Calculated properties

ScAgZnAl (F-43m); r2SCAN; lowest optical phonon frequency at Γ (imaginary shown as negative): 120.7 1/cm; electron-phonon coupling constant λ: 0.306; electron MFP at room temperature: 10.79 nm
Li1 Pd6 Pt4 Zn1 (I4/mmm, tetragonal); PBEsol; lowest optical phonon frequency at Γ (imaginary shown as negative): 61.62 1/cm
Al1 O4 W1 (Cmmm, orthorhombic), -1% isotropic strain within the (001) plane; HSE06; lowest optical phonon frequency at Γ (imaginary shown as negative): 156.2 1/cm
scheelite-type CaMoO$_{4}$ (I4$_{1}$/a, tetragonal), +1% isotropic strain within the (001) plane; r2SCAN; lowest optical phonon frequency at Γ (imaginary shown as negative): 117.7 1/cm; mean electronic dielectric constant ε$_{∞}$: 3.716; direction-averaged n(0): 1.928; linear birefringence (e-ray index minus o-ray index): 0.000 [observed: unstrained CaMoO4 (powellite, I41/a): refractive index = 1.97 (at 589 nm, single listed index), size of the birefringence = 0.011 (at 589 nm)]